Simulation summary

[HSE] N on O's site in amorphous InGaZnO4 of low density (5.24 g/cm³), at an O site originally bonded to Ga at 1.82 Å, In at 2.15 Å, In at 2.19 Å, Fermi level at the conduction band minimum, against ½N2 and ½O2 (remark: a learned potential made the glass; not checked against measurements, and a related check on crystals missed; one site in one model): formation energy at charge +1 = 6.21 eV, formation energy at charge -1 = 4.39 eV
[transition-state theory on HSE06-D3(BJ)//r²SCAN+rVV10 with a ωB97M-V cluster correction] α-cristobalite SiO2(101) slab terminated with F at an areal density of 4.9 nm⁻², etch step (*O)3SiF + HF(g) + HF(g) → (*O)2SiF2 + *OH + HF(g) (HF breaking the Si-O back bond, with a second HF as the proton's relay), computational cell spanning 1.63 nm² in the surface plane (remark: r2SCAN+rVV10 missed its lab check on barriers): log10(k/s⁻¹) for barrier crossing from the adsorbed state at 25 °C = -5.3, log10(k/s⁻¹) for barrier crossing from the adsorbed state at 250 °C = 1.7, log10(k/s⁻¹) for barrier crossing from the adsorbed state at 600 °C = 5.2